Compound & Case & Functional & Remark & Result \\
\hline
bare Cu(111) & reaction HfCp2Me2 → Hf(C5H5)2Me* + Me* (HfCp2Me2 = bis(cyclopentadienyl)dimethylhafnium) at a full inhibitor layer of butanethiol (bound by BuSH → C4H9S* + ½ H2; 6.1 per nm²), less one molecule per cell,, 1.48 nm² cell, gas at 10 Pa & transition-state theory on rev-vdW-DF2//r2SCAN+rVV10 & not checked against measurements; from a constrained structure, not a true saddle; the final products' energy is unknown; with estimated vibrations & common logarithm of the net per-site reaction rate in s⁻¹ at 150 °C, competition from other reactions ignored -44.8; common logarithm of the net per-site reaction rate in s⁻¹ at 250 °C, competition from other reactions ignored -36.6; common logarithm of the net per-site reaction rate in s⁻¹ at 350 °C, competition from other reactions ignored -31.0 \\
clean TiN(100) surface & reaction [C4H9S]* + Ru(acac)2(CO)2 → [C4H9S]Ru(acac)2(CO)* + CO (Ru(acac)2(CO)2 = bis(acetylacetonato)dicarbonylruthenium) at a full inhibitor layer of butanethiol (bound by BuSH → C4H9S* + ½ H2; 5.6 per nm²), less one molecule per cell,, A = 1.78 nm², P = 10 Pa & transition-state theory on r2SCAN+rVV10 & not checked against measurements; a higher saddle may lie on the way; a structure isn't fully relaxed; from a constrained structure, not a true saddle; its electronic state is in doubt; the products lie above the transition state; the reference layer relaxed to a lower form; with estimated vibrations & common logarithm of the net per-site reaction rate in s⁻¹ at 150 °C, competition from other reactions ignored -39.4; common logarithm of the net per-site reaction rate in s⁻¹ at 250 °C, competition from other reactions ignored -32.1; common logarithm of the net per-site reaction rate in s⁻¹ at 350 °C, competition from other reactions ignored -27.1 \\
clean W(110) surface & reaction SiH3(NiPr2) → SiH2(NiPr2)* + H* (SiH3(NiPr2) = (diisopropylamino)silane) at a full inhibitor layer of aniline (bound by aniline → C6H6N* + ½ H2; 2.7 per nm²), A = 1.48 nm², P = 10 Pa & transition-state theory on r2SCAN+rVV10 & not checked against measurements; a higher saddle may lie on the way; an unconfirmed saddle; assumes that the H is carried off; with estimated vibrations & common logarithm of the net per-site reaction rate in s⁻¹ at 150 °C, competition from other reactions ignored 4.3; common logarithm of the net per-site reaction rate in s⁻¹ at 250 °C, competition from other reactions ignored 4.3; common logarithm of the net per-site reaction rate in s⁻¹ at 350 °C, competition from other reactions ignored 4.3 \\
a-SiO2 (4.1 OH/nm²) & reaction CoCp(CO)2 → Co(C5H5)(CO)* + CO (CoCp(CO)2 = dicarbonyl(cyclopentadienyl)cobalt) at a full inhibitor layer of acetic acid (bound by AcOH + OH* → C2H3O2* + H2O; 3.4 per nm²), A = 1.45 nm², P = 10 Pa & transition-state theory on rev-vdW-DF2//r2SCAN+rVV10 & not checked against measurements; from a constrained structure, not a true saddle; one patch of a glass that a learned potential made; the slab has a lower form; with estimated vibrations & common logarithm of the net per-site reaction rate in s⁻¹ at 150 °C, competition from other reactions ignored -23.1; common logarithm of the net per-site reaction rate in s⁻¹ at 250 °C, competition from other reactions ignored -18.7; common logarithm of the net per-site reaction rate in s⁻¹ at 350 °C, competition from other reactions ignored -15.7 \\
amorphous HfO2 with 6.7 OH per nm² & reaction HfCl4 → HfCl3* + Cl* at a full inhibitor layer of isopropanol (bound by iPrOH + OH* → C3H7O* + H2O; 5.0 per nm²), 1.19 nm² cell, gas at 10 Pa & transition-state theory on ωB97M-V//r2SCAN+rVV10 & not checked against measurements; from a constrained structure, not a true saddle; includes a rearrangement of the surface; one patch of a glass that a learned potential made; other bonds change too; the product can fall back, so it assumes a further step that takes 1 s; with estimated vibrations & common logarithm of the net per-site reaction rate in s⁻¹ at 150 °C, competition from other reactions ignored -8.0; common logarithm of the net per-site reaction rate in s⁻¹ at 250 °C, competition from other reactions ignored -7.0; common logarithm of the net per-site reaction rate in s⁻¹ at 350 °C, competition from other reactions ignored -7.7 \\
bare Ru(0001) & reaction Hf(MeCp)2Me2 → Hf(MeCp)Me2* + MeCp* (Hf(MeCp)2Me2 = dimethylbis(methylcyclopentadienyl)hafnium) at a full inhibitor layer of aniline (bound by aniline → C6H6N* + ½ H2; 1.9 per nm²), less one molecule per cell,, 1.57 nm² cell, gas at 10 Pa & transition-state theory on rev-vdW-DF2//r2SCAN+rVV10 & not checked against measurements; from a constrained structure, not a true saddle; other bonds change too; the product can fall back, so it assumes a further step that takes 1 s; with estimated vibrations & common logarithm of the net per-site reaction rate in s⁻¹ at 150 °C, competition from other reactions ignored 2.1; common logarithm of the net per-site reaction rate in s⁻¹ at 250 °C, competition from other reactions ignored 1.9; common logarithm of the net per-site reaction rate in s⁻¹ at 350 °C, competition from other reactions ignored 1.4 \\
amorphous Si3N4 with 4.3 NH2 and 4.3 NH per nm², carrying the product of RuCpEt(CO)2 → RuC9H10O2* (with new covalent bonds) & reaction Ru(C5H5)Et(CO)2* + H2 → RuH(C5H5)(CO)2* + C2H6, A = 1.16 nm², P = 10 Pa & transition-state theory on rev-vdW-DF2//r2SCAN+rVV10 & not checked against measurements; a higher saddle may lie on the way; an approximate top, which may be no true saddle; its edge-sharing tetrahedra may be unusually reactive; one patch of a glass that a learned potential made; the adsorbed and transition states count from slightly different forms of the surface; the reference surface relaxed to a lower form; the slab has a lower form; with estimated vibrations & common logarithm of the net per-site reaction rate in s⁻¹ at 150 °C, competition from other reactions ignored -19.4; common logarithm of the net per-site reaction rate in s⁻¹ at 250 °C, competition from other reactions ignored -15.2; common logarithm of the net per-site reaction rate in s⁻¹ at 350 °C, competition from other reactions ignored -12.4; common logarithm of the net per-site reaction rate in s⁻¹ at 450 °C, competition from other reactions ignored -10.3 \\
bare Mo(110) & reaction [C5H14NSi]* + InCp → C5H5* + [C5H14NSi]In* (InCp = (cyclopentadienyl)indium) at a full inhibitor layer of (dimethylamino)trimethylsilane (bound by SiMe3(NMe2) → SiC5H14N* + ½ H2; 2.0 per nm²), 1.54 nm² cell, gas at 10 Pa & transition-state theory on r2SCAN+rVV10 & not checked against measurements; from a constrained structure, not a true saddle; the final products' energy is unknown; with estimated vibrations & common logarithm of the net per-site reaction rate in s⁻¹ at 150 °C, competition from other reactions ignored -4.7; common logarithm of the net per-site reaction rate in s⁻¹ at 250 °C, competition from other reactions ignored -3.9; common logarithm of the net per-site reaction rate in s⁻¹ at 350 °C, competition from other reactions ignored -3.3 \\